Calculated properties

MACE-MPA-0 (machine-learned potential) run on PtNiGeSi (P4mm), (110)-oriented surface, 9.4 Å film finished: surface energy γ = 0.75 J m⁻²
PBE run on MgCdPI (P3m1), point defect P_I^{0}, under -1% of biaxial strain in the (0001) plane (on the ordered crystal's own axes), 36-atom cell finished: mean outward relaxation of the nearest neighbours around the defect = -0.546 Å, maximum host-atom displacement Δr_max = 1.204 Å
SevenNet-l3i5 (machine-learned potential) run on Pt4Au (C2/m) finished: average volume per atom = 16.2 Å³ per atom
HSE06@PBE run on SnSiO4 (Cmmm), (010) surface, 13.0 Å film finished: E_vac − E_CBM = 5.57 eV